DFT results

r²SCAN and r²SCAN+rVV10 predicts that orthorhombic K3SbS4 has a maximum Pockels coefficient r_max of 4.19 pm/V, a largest product of the cubed refractive index and the Pockels coefficient of 30.2 pm/V and a maximum n³r/ε with ε along the applied field of 4.26 pm/V.
r²SCAN and r²SCAN+rVV10 gives orthorhombic In2S3 (Cmc2_1) a maximum Pockels coefficient r_max of 2.66 pm/V, a largest product of the cubed refractive index and the Pockels coefficient of 33.2 pm/V and a maximum n³r/ε with ε along the applied field of 2.49 pm/V.
r2SCAN predicts that CaAlSiN3 (P21) has a maximum Pockels coefficient r_max of 0.87 pm/V, a largest product of the cubed refractive index and the Pockels coefficient of 7.98 pm/V and a maximum n³r/ε with ε along the applied field of 0.72 pm/V.
r²SCAN and r²SCAN+rVV10 predicts that rhombohedral HgAsP (R3m) has a maximum Pockels coefficient r_max of 2.13 pm/V, a largest product of the cubed refractive index and the Pockels coefficient of 99.4 pm/V and a maximum n³r/ε with ε along the applied field of 7.39 pm/V.
r2SCAN predicts that rhombohedral BiZn2SbO6 (R3) has a maximum Pockels coefficient r_max of 24.0 pm/V, a largest product of the cubed refractive index and the Pockels coefficient of 242 pm/V and a maximum n³r/ε with ε along the applied field of 5.10 pm/V.
r²SCAN and r²SCAN+rVV10 gives triclinic ZnInGaTe2Se2 (P1) a maximum Pockels coefficient r_max of 6.11 pm/V, a largest product of the cubed refractive index and the Pockels coefficient of 138 pm/V and a maximum n³r/ε with ε along the applied field of 12.6 pm/V.
r²SCAN and r²SCAN+rVV10 predicts that orthorhombic Mg2CdSeS2 (Cmc2_1) has a maximum Pockels coefficient r_max of 0.66 pm/V, a largest product of the cubed refractive index and the Pockels coefficient of 6.21 pm/V and a maximum n³r/ε with ε along the applied field of 0.88 pm/V.
r2SCAN gives tetragonal Ag2ZnSnS4 (I-4) a maximum Pockels coefficient r_max of 4.79 pm/V, a largest product of the cubed refractive index and the Pockels coefficient of 84.2 pm/V and a maximum n³r/ε with ε along the applied field of 8.76 pm/V.
r²SCAN and r²SCAN+rVV10 predicts that orthorhombic BaSrMgAsP (Cmc2_1) has a maximum Pockels coefficient r_max of 3.28 pm/V, a largest product of the cubed refractive index and the Pockels coefficient of 66.9 pm/V and a maximum n³r/ε with ε along the applied field of 4.52 pm/V.
r2SCAN gives NaLa2(CO3)3F (P-6m2) a maximum Pockels coefficient r_max of 4.01 pm/V, a largest product of the cubed refractive index and the Pockels coefficient of 22.8 pm/V and a maximum n³r/ε with ε along the applied field of 2.06 pm/V.
r2SCAN predicts that tetragonal Ag2CdGeS4 (I-42m) has a maximum Pockels coefficient r_max of 3.61 pm/V, a largest product of the cubed refractive index and the Pockels coefficient of 60.8 pm/V and a maximum n³r/ε with ε along the applied field of 6.23 pm/V.
r²SCAN and r²SCAN+rVV10 predicts that orthorhombic SrB2Se6 (Cmc2_1) has a maximum Pockels coefficient r_max of 1.94 pm/V, a largest product of the cubed refractive index and the Pockels coefficient of 26.6 pm/V and a maximum n³r/ε with ε along the applied field of 2.48 pm/V.
r²SCAN and r²SCAN+rVV10 gives monoclinic SbP5 (Cm) a maximum Pockels coefficient r_max of 19.6 pm/V, a largest product of the cubed refractive index and the Pockels coefficient of 736 pm/V and a maximum n³r/ε with ε along the applied field of 61.3 pm/V.
r²SCAN and r²SCAN+rVV10 gives NbOI3 (C2) a maximum Pockels coefficient r_max of 24.1 pm/V, a largest product of the cubed refractive index and the Pockels coefficient of 363 pm/V and a maximum n³r/ε with ε along the applied field of 33.1 pm/V.
r²SCAN and r²SCAN+rVV10 predicts that rhombohedral CdAlAsSe (R3m) has a maximum Pockels coefficient r_max of 2.68 pm/V, a largest product of the cubed refractive index and the Pockels coefficient of 53.5 pm/V and a maximum n³r/ε with ε along the applied field of 5.33 pm/V.
r2SCAN gives trigonal Sr3Ga3SbSi2O14 (P321) a maximum Pockels coefficient r_max of 0.76 pm/V, a largest product of the cubed refractive index and the Pockels coefficient of 4.16 pm/V and a maximum n³r/ε with ε along the applied field of 0.39 pm/V.